Formula & Space group & System & Method & Enthalpy of formation [eV per atom] & expt. \\
\hline
ReAgS4 & I222 & - & r2SCAN+rVV10 & -0.17 & - \\
K5GaTi2O8 & P-1 & no spin & r2SCAN+rVV10 & -2.37 & - \\
La2Nd3Ta5O20 & Cmc21 & - & r2SCAN+rVV10 & -3.53 & - \\
Mn2BaO3 & Immm & - & r2SCAN+U & -2.31 & - \\
CaNiC2N2 & R3m & - & r2SCAN+rVV10 & -0.22 & - \\
CsTe4 & P21/c & - & r2SCAN+rVV10 & -0.48 & - \\
LiBC2 & C2 & - & r2SCAN meta-GGA & -0.29 & - \\
K2Ag3Pb2O6 & P-31m & - & r2SCAN meta-GGA & -0.90 & - \\
cubic antiperovskite Na3HTe & - & - & HSE06 hybrid DFT & -0.73 & - \\
AgPt6LuB2 & P6/mmm & - & r2SCAN meta-GGA & -0.64 & - \\
Li11Sr2N5 & Cmmm & - & r2SCAN meta-GGA & -0.47 & - \\
Fe2OCl2 & I4/mmm & - & r2SCAN+U & -1.24 & - \\
NiK2As2 & Cmcm & - & r2SCAN meta-GGA & -0.35 & - \\
IrRh2Ti3As3 & P3m1 & - & r2SCAN meta-GGA & -1.00 & - \\
CsHSe & P4/nmm & - & r2SCAN meta-GGA & -0.85 & CsHSe (Pm-3m): formation enthalpy -36.7 kcal/mol (298 K) \\
hieratite (K2SiF6) & - & - & DFT (PBE) & -3.14 & formation enthalpy -2956 kJ/mol, or -3.4041 eV/atom (298 K) \\
BeB2S4 & Pc & - & HSEsol & -0.69 & - \\
GaBe2CuSe4 & I-42m & - & r2SCANh & -0.78 & - \\
NaKCsSb & R3m & - & BEEF-vdW & -0.41 & - \\
KNa2Cu3P2 & R-3m & - & r2SCAN meta-GGA & -0.44 & - \\
CoTiH4 & P4/nmm & - & r2SCAN meta-GGA & -0.19 & - \\
Mn4AsCl5 & P2/m & - & r2SCAN+U+rVV10 & -1.18 & - \\
Ir2Sn3S3 & R-3 & - & r2SCAN+rVV10 & -0.44 & - \\
ThLaTe6 & Amm2 & - & vdW-DF3-opt2 & -1.05 & - \\
GaOs6B3 & P-6m2 & spin polarization neglected & r2SCAN meta-GGA & -0.14 & - \\
BeBa2As2 & Cmce & - & r2SCAN meta-GGA & -1.06 & - \\
Pt2CaCs2 & Ibam & - & DFT (PBE) & -0.22 & - \\
RuCa3LiO6 & R-3c & - & r2SCAN meta-GGA & -2.52 & - \\
SnInBr3 & R3c & - & r2SCAN+rVV10 & -0.76 & - \\
AlIrCe & Pnma & - & r2SCAN meta-GGA & -0.93 & - \\
CoCeSi & P4/nmm & - & DFT (PBE) & -0.66 & - \\
Al5C3N & R-3m & spin polarization neglected & r2SCAN meta-GGA & -0.47 & - \\